Calculated properties

## monolayer MoS2 with an adsorbed Ir_6 cluster, lowest form found, unreacted with the surface
rev-vdW-DF2 results
remark: the same calculation in r2SCAN+rVV10 missed its lab check; rests on an intact structure that is metastable against reacting with the surface
energy cost of dividing into two surface-bound clusters with 4 and 2 atoms: 3.46 eV
energy cost of dividing into two surface-bound clusters with 3 and 3 atoms: 3.87 eV

## a-SiO2 (4.1 OH/nm²), MoOF4 adsorbed, 1.45 nm² cell
r2SCAN+rVV10 results
remark: not checked against measurements; one patch of a glass that a learned potential made; the slab has a lower form
adsorption energy of the intact molecule, negative when bound: -1.06 eV

## a-InGaZnO (In:Ga:Zn = 2:3:1), In atom (neighbours O at 2.06, 2.17, 2.18, 2.27, 2.30 and 2.45 Å; nearest metal Zn at 2.99 Å; 5.89 Å from the defect) at an O vacancy (charge +1; the missing O was bonded to 2 In and 1 Ga; nearest metals In at 2.3 Å, In at 2.4 Å, Ga at 2.9 Å, In at 3.0 Å and Zn at 3.4 Å)
LAK on r2SCAN geometries results
remark: a learned potential made the glass; it may ionize in a larger cell; this form is never the stable one in HSE06
l = 0 component of the spin population in the atom's PAW augmentation sphere: 0.004 electrons
atomic p spin population (PAW sphere): 0.000 electrons
l = 2 spin population in the atom's PAW augmentation sphere: 0.000 electrons

## In-doped tetragonal (P42/nmc) HfO2 with In on 6.25% of cation sites and compensating vacancies on 1.56% of O sites, stress-free, one quasi-random Hf30In2O63 cell
DFT-LDA results
remark: the same calculation in r2SCAN+rVV10 missed its lab check; the tetragonal cell is distorted, and is tetragonal only on average
orientationally averaged static dielectric constant, clamped cell: 30.1
lowest principal clamped static permittivity ε^S: 20.5
ε2^S (static, ε1^S ≤ ε2^S ≤ ε3^S, principal values): 33.0
ε_max^S (static, largest principal value): 36.9

## Mo(110) with half a monolayer of O adsorbed at three-fold hollows in a (2×1) pattern, surface Mo atom (bonded to O and 10 Mo, and to O and Ru of the adsorbate; 1.1 Å below the adsorbate-free surface's top heavy atom) beside reacted RuO4 (split into O3Ru (on Mo) and O (on Mo)), coverage 0.89 per nm²
r2SCAN on r2SCAN+rVV10 geometries results
remark: other products may be lower
ground-state Bader charge of Mo: 0.72 e
Bader charge on core-ionised Mo, counting the hole's positive charge: 0.26 e

## the transition state of the gas-phase abstraction Al(CH3)2Cl + Cl → Al(CH2)(CH3)Cl + HCl, doublet path
ωB97X-D3(BJ) results
bond-breaking C···H distance: 1.71 Å
MBO(C–H) for the breaking bond: 0.22
incipient Cl–H bond distance: 1.38 Å
Mayer bond order of the incipient Cl···H bond: 0.72

## bare Ru(0001) versus amorphous SiO2 with 4.1 OH per nm², initial uptake of bis(tert-butylimido)bis(dimethylamido)molybdenum with no inhibitor, precursor at 10 Pa
transition-state theory on rev-vdW-DF2//r2SCAN+rVV10 (no better than guessing on published processes) results
remark: this method missed its lab check on sticking probabilities; first steps on ideal surfaces, not a film's selectivity; one patch of a glass that a learned potential made; the slab has a lower form; this approach missed its lab check on selectivity; uptake on Ru(0001) may be too high; uptake on SiO2 may be too high
orders of magnitude by which uptake on Ru(0001) is faster than on SiO2 at 150 °C: 0.0
orders of magnitude by which uptake on Ru(0001) is faster than on SiO2 at 250 °C: 0.0
orders of magnitude by which uptake on Ru(0001) is faster than on SiO2 at 350 °C: 0.0

## Cl-terminated Ge(111) with one Cl per top-layer Ge atom, etch step (*Ge)3GeCl + H(g) → (*Ge)2GeHCl + *Ge• (H• breaking the Ge-Ge back bond), 1.25 nm² cell
HSE06-D3(BJ)//r2SCAN+rVV10 results
remark: this method missed its lab check on barriers; semilocal DFT tends to lower or remove radicals' barriers; the saddle may be that of another motion
activation energy Ea, referenced to the adsorbed state: 0.20 eV
apparent activation barrier relative to the separated reactants: 0.17 eV
effective barrier, defined as the largest rise from any state to a later state: 0.20 eV

## gas-phase reaction Hf(CH3)2Cp2 + Si(OH)2(OSiH3)2 → Hf(OSi(OH)(OSiH3)2)(CH3)2Cp + CpH, second reactant: a molecular model of a geminal silanol; surface modeled: silica
PBE0-D3(BJ)//ωB97X-D3(BJ) results
remark: not checked against measurements; part of the path wasn't followed, so the barrier may be higher
singlet TS enthalpy relative to isolated reactants (T = 298 K): 46.4 kJ/mol

## one hydrogen atom introduced into the amorphous Ti35Al15N50 structure, mean over cells, most stable site half filled in equilibrium with ideal H2 gas
PBEsol on rescaled r2SCAN geometries results
remark: not checked against measurements; a learned potential made the glass
log10 gas pressure (bar, 25 °C): -15.0
log10 gas pressure (bar, 100 °C): -10.6
log10 gas pressure (bar, 400 °C): -2.7

## H interstitial in amorphous InGaZnO4, 168-atom sample no. 3
DD-PBE0 + transition-state theory with r2SCAN prefactors results
remark: a learned potential made the glass; the activation energy is too high, to judge by measurements
activation energy of diffusion for the defect in the +1 charge state, 100–400 °C: 1.59 eV
log₁₀(D₀ / cm² s⁻¹) for charge state +1, 100–400 °C: -1.3

## the reaction HCl* + O* → OH* + Cl* on Ni/Si-terminated NiSi(010) (axes b < a < c)
RPBE//rev-vdW-DF2 results
remark: not checked against measurements
ΔE_rxn (species adsorbed separately): -1.06 eV

## D023 Al3Zr, D023 structure
DFT (r2SCAN) results
remark: not checked against measurements
open-sheet share of the Fermi surface area: 99 %

## a Ga vacancy with added H near the interface of amorphous SiO2 on amorphous InGaZnO4, 2.6 Å into the amorphous InGaZnO4 from interface 1
HISS results
remark: one site in one model; includes a wider rearrangement of the stack; not checked against measurements
energy change on passivation, atoms exchanged with H2 molecules, Fermi level at midgap of amorphous InGaZnO4 (negative if exothermic): -2.45 eV

## the aqueous cleavage of the Si-O bond of Si(CH2Cl)(OH)2-OSiH3 (a cluster model of a low-k film or a silane's monolayer) by water, 3 further explicit waters, in pure water, associative path
r2SCAN-D4/SMD//B3LYP-D4 results
remark: this method missed its lab check
Gibbs free energy of the reactant complex relative to the separated reactants at 25 °C: 5.6 kJ/mol
free-energy difference at 25 °C (first intermediate, an adduct, minus separated reactants): 76.7 kJ/mol
Gibbs free energy change from the separated reactants to the second intermediate, an adduct, at 25 °C: 71.7 kJ/mol
relative free energy of the product complex (PC) at 25 °C, with the sum of the isolated reactants set to zero: 19.5 kJ/mol

## wurtzite AlN doped with 8.33% In on the cation sites, with the dopants aligned in continuous columns along the c axis, stress-free, Al44In4N48 cell
DFT-LDA results
remark: not checked against measurements
unit-cell dimension a: 3.120 Å
lattice constant c: 5.007 Å

## CF2O adsorbed on Cu(111)
optB88-vdW//rev-vdW-DF2 results
remark: the same calculation in rev-vdW-DF2 missed its lab check on binding energies
harmonic Gibbs free energy of adsorption at 10 Pa and 200 °C: 0.84 eV
harmonic Gibbs free energy of adsorption at 10 Pa and 300 °C: 1.04 eV
harmonic Gibbs free energy of adsorption at 10 Pa and 400 °C: 1.25 eV

## clean RuAl(110) slab, surface Ru atom (bonded to H, 6 Al and 4 Ru; 0.1 Å above the adsorbate-free surface's top heavy atom) beside reacted SiH2(NMe2)2 (split into C4H12N2Si (on Al and Ru) and 2 × H (on Ru)), coverage 1.00 per nm²
PBEsol ΔSCF on r2SCAN+rVV10 geometries results
remark: its lab check passed, but had no case like this; its calibration, in a metal, may not carry over; other products may be lower
Ru 3d5/2 binding energy (referenced to the Fermi level, calibrated to one measured line): 278.61 eV

## (CH3)2NNH2 adsorbed on Ir(111)
rev-vdW-DF2 results
remark: this method missed its lab check on binding energies
harmonic Gibbs free energy of adsorption at 10 Pa and 200 °C: -0.41 eV
harmonic Gibbs free energy of adsorption at 10 Pa and 300 °C: -0.13 eV
harmonic Gibbs free energy of adsorption at 10 Pa and 400 °C: 0.15 eV

## a-Al2O3 (7.2 OH/nm²), reaction [C5H7O2]* + Mo(cht)(CO)3 → [C5H7O2]Mo(cht)(CO)2* + CO (Mo(cht)(CO)3 = tricarbonyl(cycloheptatriene)molybdenum) at a full inhibitor layer of acetylacetone (enol) (bound by Hacac + OH* → C5H7O2* + H2O; 3.6 per nm²), less one molecule per cell,, 1.11 nm² cell
ωB97M-V//r2SCAN+rVV10 results
remark: not checked against measurements; a lower path may exist; one patch of a glass that a learned potential made; the slab has a lower form; the top may be a constrained point on the way into the layer
ΔETS (vs. separated reactants): 2.14 eV

## β-Si3N4, P_Si defect, charge -1, P relaxed off the site, like an interstitial beside a vacancy, no free-carrier scattering, 1e20 defects/cm³, averaged over directions
r2SCAN + T-matrix and Boltzmann transport results
remark: this method missed its lab check on dopants that give free carriers; the defect's scattering is probably a little low; this method makes the pure crystal's conductivity far too high
phonon thermal conductivity at 300 K with defect-induced force-constant changes but no mass difference: 115 W m⁻¹ K⁻¹

## a-InGaZnO (In:Ga:Zn = 1:2:1), H that isn't a hydroxyl's at an O vacancy holding one H (charge 0; with one electron trapped on metals)
DFT (r2SCAN) results
remark: not checked against measurements; a learned potential made the glass; such forms are almost never the stable ones; some sites may ionize in a larger cell
mean ¹H A_iso over 13 sites: 44 MHz
¹H hyperfine Fermi contact term (minimum over 13 sites): 7 MHz
maximum isotropic hfc constant for ¹H (13 sites): 147 MHz
1σ scatter of the ¹H Fermi contact coupling over 13 sites: 43 MHz
isotropic ¹H hyperfine coupling (mean over the 4 sites where it's bonded to 1 Ga): 27 MHz
isotropic ¹H hyperfine coupling (mean over the 3 sites where it's bonded to 1 In and 1 Ga): 68 MHz

## H interstitial in amorphous In-Zn-O (In:Zn = 1:2), 156-atom sample no. 1, Fermi level at the conduction band minimum, against ½H2
HSE06 (relaxed in HSE06) results
remark: a learned potential made the glass; not checked against measurements
formation energy at the most stable site in charge state +1: -1.10 eV
lowest formation energy over sites at charge -1, considering only hydride configurations at -1: 0.93 eV

## TiN (100), bare, reaction [C4H9S]* + MoOCl4 → Cl* + [C4H9S]MoOCl3 at a full inhibitor layer of butanethiol (bound by BuSH → C4H9S* + ½ H2; 5.6 per nm²), 1.78 nm² cell
optB88-vdW//r2SCAN+rVV10 results
remark: not checked against measurements; in the adsorbed product the ligand only bridges to the surface; other bonds change too; the reference layer relaxed to a lower form
E(adsorbed products) − E(separated reactants): -0.04 eV